First-principles data

beta-gallium(II) sulfide was studied in r²SCAN+rVV10, where its highest phonon frequency equals 377 cm-1, its mean phonon frequency equals 223 cm-1, its Debye temperature of the mean phonon frequency equals 428 K, its widest phonon gap equals 57 cm-1, its zero point energy equals 41.5 meV/atom and its isochoric specific heat at 298 K equals 0.438 J/(g K). Measurements on it find a Debye temperature of 215 K (hexagonal).

orthorhombic C4FeSc3 (Immm) was studied in r²SCAN, where its highest phonon frequency equals 1049 cm-1, its mean phonon frequency equals 412 cm-1, its Debye temperature of the mean phonon frequency equals 790 K, its widest phonon gap equals 305 cm-1, its zero point energy equals 76.6 meV/atom and its isochoric specific heat at 298 K equals 0.605 J/(g K).

orthorhombic MgMo2O5 (Cmcm) was studied in r²SCAN+U, where its highest phonon frequency equals 829 cm-1, its highest longitudinal phonon frequency at gamma equals 829 cm-1, its mean phonon frequency equals 374 cm-1, its Debye temperature of the mean phonon frequency equals 718 K, its widest phonon gap equals 0 cm-1 and its zero point energy equals 69.6 meV/atom.

monoclinic CuO12P2Rb2V2 (P21/c) was studied in r²SCAN, where its highest phonon frequency equals 1141 cm-1, its mean phonon frequency equals 432 cm-1, its Debye temperature of the mean phonon frequency equals 828 K, its widest phonon gap equals 296 cm-1, its zero point energy equals 80.3 meV/atom and its isochoric specific heat at 298 K equals 0.560 J/(g K).

cubic CuLi2Sb (F-43m) was studied in r²SCAN, where its highest phonon frequency equals 412 cm-1, its highest longitudinal phonon frequency at gamma equals 362 cm-1, its mean phonon frequency equals 206 cm-1, its Debye temperature of the mean phonon frequency equals 396 K, its widest phonon gap equals 74 cm-1 and its zero point energy equals 38.4 meV/atom.

Within r²SCAN, Sr2BiIrO6 (P21/c) (remark: has imaginary modes; may be too low, without LO-TO splitting) is found to have a highest phonon frequency of 645 cm-1.

trigonal InSb2Se3 (P-3m1) was studied in r²SCAN+rVV10 (remark: may be too low, without LO-TO splitting), where its highest phonon frequency equals 206 cm-1.

tetragonal Ce2In8Rh (P4/mmm) was studied in r²SCAN, where its highest phonon frequency equals 181 cm-1, its mean phonon frequency equals 106 cm-1, its Debye temperature of the mean phonon frequency equals 203 K, its widest phonon gap equals 0 cm-1, its zero point energy equals 19.7 meV/atom and its isochoric specific heat at 298 K equals 0.206 J/(g K).